First-principles data

* AuCuSb2 [No. 164], (10-10) surface plane, film 11.1 angstroms in thickness: PBEsol+D3 (remark: doubtful: it includes the strain energy of another functional's geometry) surface energy γ 1.02 J m-2
* A-type yttrium oxide [No. 164], (11-20) surface plane, film 5.5 angstroms in thickness: RPBE surface energy γ 1.38 J m-2 [experiment: Y2O3 (cubic, Ia-3): mean surface energy 1.66 J/m² (surface enthalpy)]
* Hf2ZrCN [R3m], (11-20) surface, 6.5 Å film: DFT (r2SCAN) surface energy γ 2.71 J m-2
* TiO2(B) [C2/m], (110) surface, 3.6 Å film: DFT (PBE) surface energy γ 0.47 J m-2 [experiment: TiO2 (rutile, P42/mnm): mean surface energy 2.2 J/m² (surface enthalpy)]
* SnS2 [I-42d], (110) surface, 10.8 Å film: PBE+D3 (remark: doubtful: it includes the strain energy of another functional's geometry) surface energy γ 0.69 J m-2
* niobium phosphide [No. 109], (1 1 0) surface plane, film 8.3 angstroms in thickness: PW91 (remark: doubtful: it includes the strain energy of another functional's geometry) surface energy γ 2.15 J m-2
* LaIrSi3 [I4mm], (100) surface, 6.4 Å film: DFT (PBEsol) (remark: doubtful: it includes the strain energy of another functional's geometry) surface energy γ 1.45 J m-2
* InGaS3 [No. 161], (11-20) surface plane, film 12.7 angstroms in thickness: DFT (PBEsol) surface energy γ 0.34 J m-2
* ZnSiPAs [No. 9], (0 1 0) surface plane, film 7.7 angstroms in thickness: AM05 (remark: doubtful: it includes the strain energy of another functional's geometry) surface energy γ 0.82 J m-2
* gold [No. 139], (0 0 1) surface plane, film 5.7 angstroms in thickness: DFT (PBEsol) surface energy γ 1.40 J m-2 [experiment: Au (Fm-3m): mean surface energy 1.4 J/m² (solid-vapor)]
* SnGeO4 [P2/c], (001) surface, 10.1 Å film: PBE+D3(BJ) (remark: doubtful: it includes the strain energy of another functional's geometry) surface energy γ 1.67 J m-2
* ScIn2AlN4 [Cm], (010) surface, 6.8 Å film: PET-OMAD-S+D3(BJ) (machine-learned potential) surface energy γ 1.92 J m-2
* half-Heusler TiNiSi, (1 1 0) surface plane, film 9.8 angstroms in thickness: DFT (PBEsol) surface energy γ 2.62 J m-2
* rock-salt yttrium arsenide [No. 225], (0 0 1) surface plane, film 11.7 angstroms in thickness: DFT (PBEsol) (remark: doubtful: it includes the strain energy of another functional's geometry) surface energy γ 0.79 J m-2
* ordered GeSe0.5Te0.5 [No. 8], (0 1 0) surface plane, film 6.1 angstroms in thickness: WC (remark: doubtful: it includes the strain energy of another functional's geometry) surface energy γ 0.49 J m-2
* LaGa2 [P6/mmm], (11-20) surface, 10.7 Å film: DFT (PBE) (remark: doubtful: it includes the strain energy of another functional's geometry) surface energy γ 1.16 J m-2